DFT results

r2SCAN predicts that NbRhIr (Pnma) (no spin) has a mass density of 14.15 g/cm^3, an atomisation energy per atom of 6.90 eV atom⁻¹ and a Fermi-level density of states of 0.65 per eV per atom.